DFT results

With r²SCAN+rVV10, we obtain for GeSb4STe6 (space group P-3m1) (remark: without LO-TO splitting) an ω_max(Γ) of 218 cm⁻¹.

With HSE06, we obtain for Li3VTe4 (space group P-43m) (remark: without LO-TO splitting) an ω_max(Γ) of 370 cm⁻¹.

With SevenNet-0+D3(BJ) (machine-learned potential), we obtain for In2AlP2As (space group Cm) (under 1.5 GPa) (remark: without LO-TO splitting) an ω_max(Γ) of 400 cm⁻¹.

Calculations on ordered PtI0.5Br1.5 (space group P1) (-3% equibiaxial strain in (001)) with GGA-PBEsol (remark: without LO-TO splitting) yield an ω_max(Γ) of 245 cm⁻¹.